Computed values

transition-state theory on HSE06-D3(BJ)//r2SCAN+rVV10 predicts that ZrCl4 adsorbed on amorphous SiO2 with 4.1 OH per nm² (1.45 nm² cell) (remark: not checked against measurements; one patch of a glass that a learned potential made; the slab has a lower form) has a Arrhenius activation energy of molecular desorption (250 °C) of 1.24 eV, a log10 of the rate constant of molecular desorption in s⁻¹ (150 °C) of 2.5, a log10 of the rate constant of molecular desorption in s⁻¹ (250 °C) of 5.4, a log10 of the rate constant of molecular desorption in s⁻¹ (350 °C) of 7.3 and a log10 of the rate constant of molecular desorption in s⁻¹ (450 °C) of 8.7.